formula; symmetry; functional; result
Fe2(C2O4)(HPO4)2·4H2O; P2_1/c; r2SCAN+U+rVV10; "electron DOS effective mass 31 mₑ; effective conduction band density of states (300 K) 4.4e+21 cm⁻³; CB1–CB2 separation within the CBM spin channel 0.00 eV; hole effective mass mp* 9.5 mₑ; hole DOS mass mdh 10 mₑ; effective DOS Nv (T = 300 K) 8.3e+20 cm⁻³"
CaLa2Rh2; P4/mbm; r²SCAN; "volume-normalised absorption cross-section of a small spherical particle in water over 400–700 nm 14 μm²/μm³; volume-normalised absorption cross-section of a small spherical particle in water over 700–1350 nm 4.3 μm²/μm³"